## Ge2NiPt(1 0 0) slab (space group #31), 3.6 Å thick film
DFT-PBEsol results
γ_surf: 1.2 J m⁻²

## HgMgTe3Zn (space group #156)
PET-OMat-S (machine-learned potential) results
remark: without LO-TO splitting
highest optical phonon frequency at Γ: 248 cm⁻¹

## Ge3Si (space group #8)
DFT-r2SCAN results
Si–neighbour distance averaged over the 4 closest atoms: 2.394 Å
Ge–neighbour distance averaged over the 4 closest atoms: 2.444 Å

## rock-salt OSr
HSE06@PBE results
calculated bandgap energy: 5.0 eV
measured: band gap 6.0 eV (NaCl type, approximate)

## Al12MoTa2W (space group #47)
DFT-PBEsol results
average volume per atom: 15 A^3/atom

## pyrite-type AuSb2(0 0 1) slab, 6.8 Å thick film
r2SCAN+D4 results
remark: doubtful: the cells may differ in a second way, such as a distortion that only some of them made, so their differences needn't come from the stated change
DOS within ~0.2 eV of EF: 0.613 states/eV per atom

## B33 NiTi (space group #63)
DFT (LDA) results
remark: doubtful
Fermi-surface average of vF: 2.039 10⁵ m/s

## HfS3SeSn, 2D sheet
SCAN results
remark: doubtful
ionisation energy: 6.5 eV